formula & symmetry & case & theory & result \\
\hline
triclinic Co$_{4}$FePtNi$_{12}$ & P$\bar{1}$ & - & DFT (PBEsol) & longest Ni–neighbour distance in the first coordination sphere 2.579 angstrom \\
orthorhombic PdNi$_{3}$B$_{2}$ & Fmm2 & -1% [100] uniaxial strain & r2SCAN meta-GGA & longest Ni–neighbour distance in the first coordination sphere 2.216 angstrom; average strain perpendicular to the loading direction 0.296 % \\
orthorhombic FeNi$_{2}$B & Pnma & - & DFT (PBEsol) & longest Ni–neighbour distance in the first coordination sphere 2.015 angstrom \\
orthorhombic CoNiInSb & Pmma & - & DFT (PBEsol) & longest Ni–neighbour distance in the first coordination sphere 2.612 angstrom \\
orthorhombic La$_{4}$NiO$_{8}$ & Cmmm & +1% [001] uniaxial strain & r2SCAN meta-GGA & longest Ni–neighbour distance in the first coordination sphere 2.000 angstrom; average strain perpendicular to the loading direction -0.307 % \\
orthorhombic Pt$_{3}$Ni$_{2}$CuAl$_{6}$ & Cmmm & under biaxial strain of -2.25% in the (001) plane & r2SCAN meta-GGA & longest Ni–neighbour distance in the first coordination sphere 3.302 angstrom; ε$_{⊥}$ (normal to the (001) plane) 4.024 % \\
orthorhombic Ba$_{4}$Ni & Fdd2 & under biaxial strain of +1% in the (001) plane & r2SCAN meta-GGA & longest Ni–neighbour distance in the first coordination sphere 3.187 angstrom; ε$_{⊥}$ (normal to the (001) plane) -0.769 % \\
orthorhombic Fe$_{7}$Ni & Cmmm & under biaxial strain of +1.2% in the (001) plane & DFT (PBEsol) & longest Ni–neighbour distance in the first coordination sphere 2.442 angstrom; ε$_{⊥}$ (normal to the (001) plane) -0.931 % \\